optB88-vdW gives the Ta_Ti defect in TiWCoPt in Pmmm (1 out of 8) a N(E) within ~0.4 eV of EF of 0.862 states/eV per atom.

PBEsol predicts that the Li_Au defect in Au2Cu13 in P-1 (1 out of 4) has a N(E) within ~0.4 eV of EF of 0.297 states/eV per atom.